Simulation summary

ordered Zr0.25Ti0.75Si0.75Ge0.25 (Pm, No. 6), +1.5% equibiaxial strain in (010), other strain components zero; PBE; DOS near EF (about ±0.2 eV): 0.321 states/eV per atom; strain energy per atom: 7.028 meV/atom; average in-plane stress (σxx + σyy)/2 (tensile > 0): 4.443 GPa
La3Hg (P63/mmc, No. 194); PBE; DOS near EF (about ±0.2 eV): 1.255 states/eV per atom
RuWO5 (Amm2, No. 38); LDA; DOS near EF (about ±0.2 eV): 0.244 states/eV per atom
MnFeNi6 (P4/mmm, No. 123); PBEsol; DOS near EF (about ±0.2 eV): 0.739 states/eV per atom; spin polarisation in the vicinity of the Fermi level: -37.78 %; maximum spin magnetic moment on a single atom: 3.277 μ_B
Au8S (F-43m, No. 216); vdW-DF2; DOS near EF (about ±0.2 eV): 0.143 states/eV per atom
PdAl2Si2 (P-3m1, No. 164), at the lattice parameters of PdAl2Ge2; PBE; DOS near EF (about ±0.2 eV): 0.344 states/eV per atom
WPt3 (I4/mmm); revTPSS; DOS near EF (about ±0.2 eV): 0.712 states/eV per atom; ⟨vF⟩: 4.120 10⁵ m/s
Ti4CN (I-4m2, No. 119), -0.5% equibiaxial strain in (001); optB88-vdW; DOS near EF (about ±0.2 eV): 0.529 states/eV per atom
Au2Ga (I4/mmm, No. 139); PBEsol+D3(BJ); DOS near EF (about ±0.2 eV): 0.272 states/eV per atom; ⟨vF⟩: 10.72 10⁵ m/s
MoCo (P4/mmm, No. 123); PBEsol (remark: doubtful); DOS near EF (about ±0.2 eV): 0.621 states/eV per atom
MoWO5 (Amm2); PBEsol; DOS near EF (about ±0.2 eV): 0.318 states/eV per atom
Sc2V (P-6m2, No. 187); revPBE; DOS near EF (about ±0.2 eV): 1.027 states/eV per atom; ⟨vF⟩: 2.715 10⁵ m/s; spin polarisation in the vicinity of the Fermi level: -45.88 %; maximum spin magnetic moment on a single atom: 1.089 μ_B